| compound | case | method | remark | result |
|---|---|---|---|---|
| additional Mg atom in porous low-k organosilicate (SiCOH) containing two CH3 groups for every three Si | charge 0 e, most stable site in each amorphous cell, cell-averaged | r2SCAN meta-GGA | not checked against measurements; the glass is a bond-switching model | insertion energy relative to bulk Mg 0.97 eV; dissolution energy with respect to a free Mg atom -0.73 eV |
| SiO2(101) surface (α-cristobalite) bearing 4.9 OH/nm² as single silanols | reaction O-Mg(C5H5)* + H2O → O-Mg(OH)* + CpH (co-reactant's ligand exchange; following O-H* + MgCp2 → O-Mg(C5H5)* + CpH; the grafted Mg is bonded to one O and one OH of the surface), surface cell area 1.63 nm² | HSE06-D3(BJ)//r²SCAN+rVV10 | not checked against measurements | adsorption energy of the reactant before it reacts (negative values mean binding) -0.96 eV; ΔE_rxn from the separated reactants to the separated products -0.03 eV; energy of the adsorbed products relative to the separated reactants, before desorption -0.70 eV; energy needed to release the adsorbed product into the gas phase 0.67 eV |
| clean (100)-oriented TiN surface | reaction RuO4 → RuO3* + O* at a full inhibitor layer of 1,3-dimethylimidazol-2-ylidene (bound by IMe → C5H7N2* + ½ H2; 3.4 per nm²), less one molecule per cell,, 1.78 nm² surface unit cell, gas-phase pressure of 10 Pa | transition-state theory on r²SCAN+rVV10 | not checked against measurements; from a constrained structure, not a true saddle; its electronic state is in doubt; other bonds change too; with estimated vibrations | log10 of the net turnover frequency in s⁻¹ at 150 °C, neglecting competing reactions 4.3; log10 of the net turnover frequency in s⁻¹ at 250 °C, neglecting competing reactions 4.3; log10 of the net turnover frequency in s⁻¹ at 350 °C, neglecting competing reactions 4.2 |
| 4H-SiC | substitutional nickel on the carbon site, site 2a, first coordination shell 4 × Si, average site–Si distance 1.89 Å | r²SCAN with HSE06 band edges | this method missed its lab check on levels | zero-phonon line (ZPL) for electron capture at q = +2 1.62 eV; relaxation energy for electron capture in charge state +2 0.68 eV; average phonon energy ⟨ħω⟩ for electron trapping at a defect of charge +2 46 meV; classical activation energy for non-radiative electron capture by a centre of charge +2 0.32 eV; emission linewidth at 300 K for electron capture by the +2 charge state 0.49 eV |
| isolated Al atom on free-standing monolayer 1H-MoS2 stretched biaxially by 4%, with two closest-spaced S vacancies on opposite faces | adsorption geometry, 79-atom sheet under periodic boundary conditions | HSE06+rVV10 on r²SCAN+rVV10 geometries | - | ε_HOMO relative to E_vac on the atom's side -6.01 eV; E_LUMO vs. vacuum level on the side with the atom -5.20 eV |
| dipolar dissociation (DD) channel e + Ge(O)H2 → H⁻ + [Ge(O)H]⁺ + e (gas phase, rearranged cation) | - | CCSD(T)//ωB97X-D3(BJ) | not checked against measurements | 0 K thermochemical threshold energy 7.95 eV |
| amorphous HfSiO4 | reaction Si-O + H2O → Si-OH + H-O of one molecule with one Si-O bond, at one 1.59 Å bond picked for a low transition state, with the attacked Si bonded to 4 O, and the leaving O to 1 Si and 1 Hf at an angle of 117° to the bond | PBE0-D3(BJ) on r²SCAN+rVV10 geometries | barely checked against measurements; a learned potential made the glass; other bonds change too; probably about 0.2 eV too low, to judge by coupled cluster on molecules; the search is unsure in glasses with a metal; the attacked bond doesn't fully break | energy of the transition state with respect to the separated reactants (free molecule and glass) -0.33 eV |
| the Σ7 (111) twist grain boundary in rock-salt MgO | - | r2SCAN meta-GGA | from thin grains and few k-points, so it can be tenths of an eV off; the two grains' band edges are offset, which narrows the gap | calculated Eg 4.64 eV |
| Si | fluorine substitutional, +1 charge state, F displaced from the lattice site on relaxation, without phonon–carrier scattering | r²SCAN + T-matrix and Boltzmann transport | this method missed its lab check on dopants that give free carriers; rough, as it's largely extrapolated to long waves; rough, as an atom is too loosely held to be harmonic | lattice thermal conductivity at 300 K for a defect concentration of 1 × 10²¹ cm⁻³ 13.7 W m⁻¹ K⁻¹ |
| reaction Ru(Me-amd)* + O* → Ru(CH3NC(CH2)NCH3)* + OH* on Ru(10-11) | Me-amd: N,N'-dimethylacetamidinate | optB88-vdW//rev-vdW-DF2 | this method puts whole depositions too far uphill | reaction energy for separately adsorbed reactants and products 0.24 eV |
| NH2/NH-terminated β-Si3N4(0001) with 6.0 NH2 nm⁻² and 6.0 NH nm⁻² | Si atom (in SiH2; bonded to 2 H, and to N of the surface) of the adsorbed product of the step N-SiH3* + H → N-SiH2* + H2 (earlier: SiH3(NiPr2) binds at N-H and loses NiPr2 as HNiPr2), adsorption density 0.67 nm⁻² | r²SCAN ΔSCF on r²SCAN+rVV10 geometries | its lab check passed, but had no case like this; the product may have lower forms | initial-state contribution to the substrate-referenced silicon 2p3/2 binding-energy shift -0.04 eV |
| the aqueous cleavage of the Si-N bond of Si(NH2)(OH)2-NHSiH3 (a cluster model of silicon nitride) by water | 3 further explicit waters, in pure water, associative path | B3LYP-D4/C-PCM | this method missed its lab check; ωB97M-V's Si-N barriers are far below those from measured etch rates | free-energy increase ΔG at 25 °C between the two states identified by ωB97M-V as setting the barrier 54.5 kJ mol⁻¹ |
| free-standing monolayer antimonene (buckled honeycomb) | - | r²SCAN+rVV10 | such values missed their lab check | valence-band-maximum energy with respect to the vacuum level -5.07 eV |
| (413) twinning boundary of C11b MoSi2 | - | r2SCAN meta-GGA | not checked against measurements | grain boundary energy 2.188 J/m^2; interface excess volume per area 0.20 Å |
| the (101)[010] symmetric tilt grain boundary in C11b WSi2 | - | RPBE | not checked against measurements | grain boundary energy 0.669 J/m^2 |
| amorphous Al2O3 with 7.2 OH groups/nm² | Cl atom (bonded to Si; Cl-Si 2.03 Å; one of 4 alike) of intact adsorbed Si2Cl6, adsorption density 0.90 nm⁻² | PBEsol ΔSCF on r²SCAN+rVV10 geometries | its lab check passed, but had no case like this; one small patch, and a learned potential made the glass; the surface is metastable, as it has a lower form; a bond of the surface opens | Cl 2p3/2 binding energy (referenced to the vacuum level of the adsorbate-free surface, calibrated to one measured line) 204.73 eV |
| perovskite SrHfO3 with 2 Sc for Hf and 1 O vacancy in 8 formula units | lowest arrangement found, stress-free, space group Pm, pseudocubic axes a ≤ b ≤ c | DFT-LDA | the same calculation in PBEsol on the r2SCAN+rVV10 structure missed its lab check | ion-clamped dielectric constant in the a direction 4.38; ion-clamped dielectric constant along b 4.41; high-frequency dielectric constant along c 4.43 |
| Mo(110) (clean surface) | acetone adsorbed, 1.12 nm² surface unit cell, gas-phase pressure of 10 Pa | transition-state theory on rev-vdW-DF2//r²SCAN+rVV10 | this method missed its lab check on desorption; the adsorbed molecule has a nearly broken bond | base-10 logarithm of the equilibrium fractional coverage of the intact adsorbate at 250 °C, without reactions 0.0 |
| intermediate in the gas-phase ligand metathesis TiF4 + Al(C2H5)3 → Ti(C2H5)F3 + Al(C2H5)2F | total spin 0, having both the existing and the new bonds | r²SCAN-D4//ωB97X-D3(BJ) | not checked against measurements | H_rel (298 K, separated reactants as zero) -74.5 kJ mol⁻¹ |
| amorphous InGaZnO_x (In/Ga/Zn molar ratio 2/2/1) | O atom (bonded to 1 In, 1 Ga and 1 Zn; 2.56 Å from the defect) at interstitial H (charge -1; as H on metal; nearest metals In at 1.8 Å, In at 1.9 Å, Ga at 2.7 Å, Ga at 3.2 Å and In at 3.4 Å) | LAK on r²SCAN geometries | such values missed their lab check; a learned potential made the glass; usually not the lowest form at this charge | ¹⁷O C_Q 5.35 MHz |
| In-Ga-O in the amorphous phase (In:Ga at. ratio 1:2) | In atom (bonded to 5 O and 1 H; to 6 O without the defect; 1.79 Å from the defect) at an O vacancy holding one H (charge -1; as H on metal; the missing O was bonded to 2 In and 1 Ga; nearest metals Ga at 1.5 Å, In at 2.0 Å, In at 2.4 Å, Ga at 3.0 Å and Ga at 3.4 Å) | LAK on r²SCAN geometries | such values missed their lab check, which had only other elements; a learned potential made the glass; metals trap two of the electrons, and in HSE06 such forms are almost never as stable as charge +1 | QCC C_Q for In-115 -321 MHz |
| AlSb | substitutional arsenic on the antimony site, defect conc. 1E20/cm³, charge 0 | PBEsol (partly with r²SCAN force constants) + T-matrix and Boltzmann transport | the same calculation in r2SCAN missed its lab check | relative lowering of the 300 K lattice thermal conductivity 24 %; defect contribution to the thermal resistivity at 300 K 7.8 m K/kW |
| LiF (100) | reaction LiI* → Li vacancy + LiI(g) at a top Li atom (originally bonded to 5 F), surface unit cell of 1.18 nm² | HSE06-D3(BJ)//r²SCAN+rVV10 | not checked against measurements | energy cost of releasing the etch product from the surface into the gas phase 3.52 eV |
| PSG with a 1:8 P:Si atomic ratio (modeled as Si32P4O74) | reaction Si-O + HF → Si-F + H-O of one molecule with one Si-O bond, reactant geometry with the molecule by one typical bond, r(Si–O) = 1.62 Å, θ(Si–O–Si) = 148°, CN(attacked Si) = 4 O, CN(leaving O) = 2 Si | r²SCAN+rVV10 | the glass is a bond-switching model | atoms-in-molecules (AIM) charge on the Si undergoing attack 3.28 e; AIM charge on the departing oxygen atom -1.64 e; AIM charge on the fluorine atom from the reactant molecule -0.80 e; transferred-H Bader charge 0.76 e |